{"compound": "hcp Ru (202̄1)[12̄10] symmetric tilt grain boundary containing W", "system": "on a Ru site at a distance of 1.3 Å from the grain boundary plane, 1 solute atom per 0.72 nm² of boundary", "method": "r²SCAN", "remark": "this method missed its lab check", "energy of the segregated solute minus that of the solute on a substitutional site in bulk Ru [eV]": 0.03}